WC-type MoC, Mo-site Mn, substitution level 1/18 by PBEsol => density of states N(E) averaged over approximately E_F ± 0.4 eV 0.218 states/eV per atom
TaSi2 in P3_212, trigonal by PBEsol => density of states N(E) averaged over approximately E_F ± 0.4 eV 0.306 states/eV per atom
Pt8GeSi3 in P2/m, monoclinic by r2SCAN => density of states N(E) averaged over approximately E_F ± 0.4 eV 0.252 states/eV per atom
Sc4FeCo3Rh4 in P2/m, monoclinic by PBE => density of states N(E) averaged over approximately E_F ± 0.4 eV 1.019 states/eV per atom, electron spin polarization in an energy window around E_F -23.00 %, largest local spin magnetic moment μ_spin 2.350 μ_B, energy relative to the composition-weighted average of ScFeRh and ScCoRh in their Imma forms -1.385 meV atom⁻¹
C15 SrPt2, Pt-site Au, substitution level 1/16 by PBEsol => density of states N(E) averaged over approximately E_F ± 0.4 eV 0.566 states/eV per atom
MgY2Ge2 in P4/mbm, tetragonal, Y-site La, substitution level 1/12 by PBE => density of states N(E) averaged over approximately E_F ± 0.4 eV 0.330 states/eV per atom
Ti5Nb in P6/mmm, hexagonal, Ti-site Sc (14-fold site), substitution level 1/30 by r2SCAN => density of states N(E) averaged over approximately E_F ± 0.4 eV 1.124 states/eV per atom
Pt3PdSi4 in Pm, neutral Si vacancy (site 1 of 4), 32-atom cell by PBE => density of states N(E) averaged over approximately E_F ± 0.4 eV 0.240 states/eV per atom
Sc2PCl3 in P4/mmm, tetragonal, Sc-site Hf, substitution level 1/8 by PBEsol => density of states N(E) averaged over approximately E_F ± 0.4 eV 0.268 states/eV per atom
TaMoSSe3 in P3m1, trigonal, Se-site P (site 2 of 3), P doping level: 16.7% by PBE+D3(BJ) => density of states N(E) averaged over approximately E_F ± 0.4 eV 0.421 states/eV per atom
In2GaSb3 in P3m1, Cd substituting for In (site 1 of 2), 1 in 8 by PBEsol => density of states N(E) averaged over approximately E_F ± 0.4 eV 0.153 states/eV per atom
W5MoN6 in Pmm2 by revPBE => density of states N(E) averaged over approximately E_F ± 0.4 eV 0.491 states/eV per atom
TiAlO3 in R3c by AM05 => density of states N(E) averaged over approximately E_F ± 0.4 eV 0.503 states/eV per atom, electron spin polarization in an energy window around E_F 88.83 %, largest local spin magnetic moment μ_spin 0.877 μ_B
Zr3N2 in C2/m, monoclinic by PBE => density of states N(E) averaged over approximately E_F ± 0.4 eV 0.528 states/eV per atom
HfTiSi4 in Amm2, orthorhombic, neutral Ti vacancy, 30 atoms per supercell by rev-vdW-DF2 => density of states N(E) averaged over approximately E_F ± 0.4 eV 0.242 states/eV per atom
Co3S4 in Fd-3m, cubic by PBE => density of states N(E) averaged over approximately E_F ± 0.4 eV 0.663 states/eV per atom
Zr2CN in R-3m, rhombohedral, C-site Si, substitution level 1/8 by r2SCAN => density of states N(E) averaged over approximately E_F ± 0.4 eV 0.273 states/eV per atom
BaCaAl2Ga6 in C222, orthorhombic by PBE => density of states N(E) averaged over approximately E_F ± 0.4 eV 0.279 states/eV per atom
LaCo2Ge2 in I4/mmm, tetragonal, Ge-site Bi, Bi doping level: 25% by PBE => density of states N(E) averaged over approximately E_F ± 0.4 eV 0.820 states/eV per atom, electron spin polarization in an energy window around E_F -5.10 %, net spin magnetisation per cell 3.333 μ_B, largest local spin magnetic moment μ_spin 0.798 μ_B
WMoN2 in P3m1, trigonal, neutral C interstitial, 36 atoms per supercell by r2SCAN => density of states N(E) averaged over approximately E_F ± 0.4 eV 0.414 states/eV per atom
WMo2VS8 in Cm, monoclinic by r2SCAN (remark: doubtful) => density of states N(E) averaged over approximately E_F ± 0.4 eV 0.231 states/eV per atom
NbSiC2 in P3m1, trigonal by r2SCAN => density of states N(E) averaged over approximately E_F ± 0.4 eV 0.201 states/eV per atom
TiSnS3Te in P3m1, neutral Ti vacancy, 24-atom cell by PBE+D3(BJ) => density of states N(E) averaged over approximately E_F ± 0.4 eV 0.186 states/eV per atom
ZrTiCoSi2 in I-4m2, Nb substituting for Zr, 1 in 5 by r2SCAN => density of states N(E) averaged over approximately E_F ± 0.4 eV 0.596 states/eV per atom, electron spin polarization in an energy window around E_F 29.49 %, net spin magnetisation per cell 8.808 μ_B, largest local spin magnetic moment μ_spin 1.306 μ_B
L12 VIr3, neutral Ir-on-vanadium antisite defect, 32 atoms per supercell by PBEsol => density of states N(E) averaged over approximately E_F ± 0.4 eV 0.735 states/eV per atom
CrTiHfN3 in Imm2, orthorhombic by PBEsol => density of states N(E) averaged over approximately E_F ± 0.4 eV 0.384 states/eV per atom, electron spin polarization in an energy window around E_F -11.86 %, largest local spin magnetic moment μ_spin 2.371 μ_B
DyLaRu6BC3 in P-6m2, hexagonal by r2SCAN+D3(BJ)-ATM (remark: doubtful: the cell isn't fully relaxed) => density of states N(E) averaged over approximately E_F ± 0.4 eV 1.062 states/eV per atom, electron spin polarization in an energy window around E_F -58.47 %, largest local spin magnetic moment μ_spin 4.905 μ_B
A15 Nb3Pt in Pm-3n, Ti substituting for Nb, 1 in 24 by PBE => density of states N(E) averaged over approximately E_F ± 0.4 eV 1.009 states/eV per atom
Ti2GaAs3 in P-6m2, hexagonal, neutral Ga self-interstitial, 24 atoms per supercell by LDA (remark: doubtful: the cells may differ in a second way, such as a distortion that only some of them made, so their differences needn't come from the stated change) => density of states N(E) averaged over approximately E_F ± 0.4 eV 0.494 states/eV per atom
TiRuO4 in Cmmm, orthorhombic by PBEsol => density of states N(E) averaged over approximately E_F ± 0.4 eV 0.660 states/eV per atom
Au5Sb in R32, rhombohedral by PBEsol => density of states N(E) averaged over approximately E_F ± 0.4 eV 0.292 states/eV per atom
PdCuSi2Ge2 in R3m, rhombohedral, Si-site Ga (10-fold site), substitution level 1/8 by r2SCAN => density of states N(E) averaged over approximately E_F ± 0.4 eV 0.297 states/eV per atom